Computed values

When HfV2O6 (No. 136) is calculated with r²SCAN+U, the density ρ is 6.49 g/cm³ and the energy above the convex hull of competing phases is 51 meV/atom.
When LaCoSn2 (No. 63) (no spin) is calculated with r²SCAN, the ΔEf is -0.5 eV/atom.
When LiErS2 (No. 166) is calculated with r²SCAN+rVV10, the ΔEf is -2.1 eV/atom.
When gamma′-Ni3Ga is calculated with r²SCAN, the maximum on-site magnetic moment is 0.38 μB, the magnetization is 0.25 T, the absolute value of the spin polarization at EF is 59 % and the energy by which FM order is favored over the best competing order is 29 meV per magnetic atom. In experiments on Ni3Ga (Pm-3m), the saturation moment per atom is 0.029 μB (doped with 0.1 at.% Fe; printed per Fe atom, magnetization).
When MAX-phase V2GaN is calculated with r²SCAN+DMFT at 600 K with a fixed double counting, the share of the density of states projected onto magnetic ions at the poorer gap edge in dynamical mean-field theory (0 if there is no gap or a wide band sets it) is 0.00 %.
When Pr3Pd2Ge3 (Cmcm) is calculated with r²SCAN, the density ρ is 7.61 g/cm³, the energy above the convex hull of competing phases is 7 meV/atom and the N(EF) is 0.32 per eV per atom.
We ran r²SCAN on MnZnSb (P21/m) and found that its calculated Eg is 0.0 eV.
When SrZn (No. 62) is calculated with r²SCAN, the density ρ is 4.04 g/cm³, the energy above the convex hull of competing phases is -12 meV/atom and the atomisation energy per atom is 1.83 eV/atom.
When Sr2CoN2 (No. 139) is calculated with r²SCAN, the net magnetization is 0.0 μ_B/atom.
We ran r²SCAN+rVV10 on CaAl2As2 (R-3m) and found that its calculated minimum direct band gap is 1.49 eV.
We ran r²SCAN on Ti4MoCo (010) (No. 65) and found that its workfunction is 3.6 eV.
We ran HSE06 on SrScSi4N7 (P63mc) and found that its calculated minimum direct band gap is 4.47 eV and its calculated band gap with SOC is 4.34 eV.
We ran r²SCAN on Na2MgSiO4 (Pc) and found that its density ρ is 2.68 g/cm³, its energy above the convex hull of competing phases is -9 meV/atom and its atomisation energy per atom is 5.16 eV/atom.
We ran r²SCAN+rVV10 on In2SnSe (No. 122) and found that its density ρ is 5.45 g/cm³, its energy above the convex hull of competing phases is 54 meV/atom, its atomisation energy per atom is 3.15 eV/atom and its N(EF) is 0.00 per eV per atom.
When MgFeCrO4 (Imma) is calculated with r²SCAN+U, the modulus of rigidity is 75 GPa and the Young's modulus is 198 GPa.
We ran r²SCAN on KGdZn2Ge2 (No. 194) and found that its ΔEf is -0.4 eV/atom.
We ran r²SCAN on PbAs2O6 (0001) (No. 162) (remark: may be polar) and found that its surface formation energy is 1.8 J m-2.
We ran PBEsol+DMFT at 600 K with a fixed double counting, paramagnetic on Mg2MnGa3 (No. 63) and found that its DMFT spectral gap in the paramagnetic state is 0.0 eV, its maximum DMFT instantaneous local moment √⟨m_z²⟩ is 2.68 μB and its largest persistent on-site moment along one axis in the paramagnetic DMFT solution is 2.02 μB.
We ran r²SCAN on Mn3Sb (No. 194) and found that its maximum on-site magnetic moment is 3.79 μB, its magnetization is 0.00 T, its absolute value of the spin polarization at EF is 0.00 % and its energy by which FM order is favored over the best competing order is -25 meV per magnetic atom.
When ZrFeCo (No. 74) is calculated with r²SCAN, the cell volume per atom is 14 Å³ per atom.
We ran r²SCAN on tetragonal AISe and found that its energy of the α-NaFeO2-type polymorph relative to this structure is 66 meV/atom.
We ran PBEsol+DMFT at 600 K with a fixed double counting, paramagnetic on Sc4Fe4Ge7 (No. 139) and found that its DMFT spectral gap in the paramagnetic state is 0.0 eV, its DMFT mass enhancement 1/Z is 2.08, its electronic specific heat coefficient γ per formula unit from dynamical mean-field theory is 98.8 mJ/(mol K²), its maximum DMFT instantaneous local moment √⟨m_z²⟩ is 1.95 μB and its largest persistent on-site moment along one axis in the paramagnetic DMFT solution is 0.92 μB.
We ran r²SCAN on the (331) surface of Ga8As7P (F-43m) (remark: may be polar) and found that its surface formation energy is 0.9 J m-2.
When FeRh10B3 (Fm-3m) is calculated with r²SCAN, the K0 is 256 GPa.